{"formula": "cubic Rb₂LaOsO₆", "sg": "Fm3̄m", "case": "(110) surface, t_film = 12.1 Å", "xc": "SCAN+rVV10", "DOS near EF (about ±0.2 eV) [states/eV per atom]": 0.503}
{"formula": "tetragonal LaIr₂In₂", "sg": "I4/mmm", "xc": "HSE06", "DOS near EF (about ±0.2 eV) [states/eV per atom]": 0.560}
{"formula": "tetragonal YNbSn", "sg": "P4/nmm", "case": "(100) surface, t_film = 4.2 Å", "xc": "HISS", "remark": "doubtful", "DOS near EF (about ±0.2 eV) [states/eV per atom]": 0.925}
{"formula": "tetragonal SrScAs", "sg": "P4/nmm", "xc": "MS-B86bl", "DOS near EF (about ±0.2 eV) [states/eV per atom]": 0.745}
{"formula": "BaSi", "sg": "Pnma", "case": "(010) surface, 10.2 Å film", "xc": "r2SCAN", "DOS near EF (about ±0.2 eV) [states/eV per atom]": 0.801}
{"formula": "monoclinic Pd₃Ni₇", "sg": "C2/m", "xc": "HSE06", "DOS near EF (about ±0.2 eV) [states/eV per atom]": 0.285, "spin polarisation near the Fermi level [%]": -31.65, "largest atomic spin magnetic moment [μ_B]": 1.176}
{"formula": "tetragonal Zr₂PtGa₂", "sg": "P4/mbm", "xc": "HISS", "DOS near EF (about ±0.2 eV) [states/eV per atom]": 0.199}
{"formula": "orthorhombic CoNi₃Al₃", "sg": "Imm2", "case": "(100) surface, t_film = 5.3 Å", "xc": "r2SCAN+rVV10", "DOS near EF (about ±0.2 eV) [states/eV per atom]": 0.572, "spin polarisation near the Fermi level [%]": -17.97, "largest atomic spin magnetic moment [μ_B]": 1.962}
{"formula": "orthorhombic Mg₂PtPd₃", "sg": "Cmmm", "case": "(100) surface, t_film = 4.0 Å", "xc": "HSE06", "remark": "doubtful", "DOS near EF (about ±0.2 eV) [states/eV per atom]": 0.367}
{"formula": "rhombohedral Hf₂TiTe₆", "sg": "R3̄", "xc": "rVV10", "DOS near EF (about ±0.2 eV) [states/eV per atom]": 0.444, "G_Hill [GPa]": 18.92, "Hill-averaged Young's modulus [GPa]": 47.01, "C11 [GPa]": 72.66, "C12 [GPa]": 17.01, "C13 [GPa]": 16.00}
{"formula": "trigonal AgMnSe₂", "sg": "P3̄m1", "case": "(112̄0) surface, t_film = 7.5 Å", "xc": "PBEsol", "DOS near EF (about ±0.2 eV) [states/eV per atom]": 0.581, "spin polarisation near the Fermi level [%]": 79.07, "largest atomic spin magnetic moment [μ_B]": 3.730}
{"formula": "Ru2PtAg", "sg": "R3m", "case": "(11-20) surface, 5.4 Å film", "xc": "PBEsol", "DOS near EF (about ±0.2 eV) [states/eV per atom]": 1.214}
{"formula": "tetragonal CaFeNiSi₂", "sg": "I4̄m2", "xc": "PBEsol", "DOS near EF (about ±0.2 eV) [states/eV per atom]": 0.489, "G_Hill [GPa]": 82.63, "Hill-averaged Young's modulus [GPa]": 202.3, "C11 [GPa]": 226.5, "C12 [GPa]": 80.48, "C13 [GPa]": 75.17}
{"formula": "WPt4", "sg": "I4/m", "case": "(110) surface, 8.8 Å film", "xc": "PBEsol", "DOS near EF (about ±0.2 eV) [states/eV per atom]": 0.886}
{"formula": "Ca2FeN2", "sg": "C2/m", "case": "(001) surface, 5.6 Å film", "xc": "PBEsol", "remark": "not the ground state", "DOS near EF (about ±0.2 eV) [states/eV per atom]": 0.536, "spin polarisation near the Fermi level [%]": 60.75, "largest atomic spin magnetic moment [μ_B]": 1.346}
{"formula": "hexagonal Ca₃PdAl₃Ge₂", "sg": "P6̄2m", "xc": "HSE06", "remark": "doubtful", "DOS near EF (about ±0.2 eV) [states/eV per atom]": 0.331}
{"formula": "tetragonal Sc₄Bi₂O", "sg": "I4/mmm", "case": "(100) surface, t_film = 6.4 Å", "xc": "HISS", "DOS near EF (about ±0.2 eV) [states/eV per atom]": 0.812}
{"formula": "orthorhombic BaHg₂", "sg": "Imma", "case": "(110) surface, t_film = 6.5 Å", "xc": "WC", "DOS near EF (about ±0.2 eV) [states/eV per atom]": 0.913}
{"formula": "Ba2PtCuZn6", "sg": "R-3m", "case": "(11-20) surface, 9.9 Å film", "xc": "r2SCAN", "DOS near EF (about ±0.2 eV) [states/eV per atom]": 0.460}
{"formula": "PdCuZnAl", "case": "(110) film, about 11 Å thick, with In for the outermost Al", "xc": "HSEsol", "DOS near EF (about ±0.2 eV) [states/eV per atom]": 0.267}
{"formula": "chromium diphosphide", "case": "(100)-oriented film, thickness ≈ 7 Å, Mo substituted for the outermost Cr", "xc": "r2SCAN", "DOS near EF (about ±0.2 eV) [states/eV per atom]": 0.479}
{"formula": "LaZnSi", "sg": "I-4m2", "case": "(100) surface, 6.3 Å film", "xc": "LDA", "DOS near EF (about ±0.2 eV) [states/eV per atom]": 0.854}
{"formula": "tetragonal Ta₃WMo₂", "sg": "P4/mmm", "case": "(110) surface, t_film = 9.0 Å", "xc": "r2SCAN+rVV10", "DOS near EF (about ±0.2 eV) [states/eV per atom]": 0.794}
{"formula": "Gd2CoAl4Ge2", "sg": "I4/mmm", "case": "(101) surface, 8.0 Å film", "xc": "HSE06", "DOS near EF (about ±0.2 eV) [states/eV per atom]": 0.218, "spin polarisation near the Fermi level [%]": 23.46, "largest atomic spin magnetic moment [μ_B]": 7.199}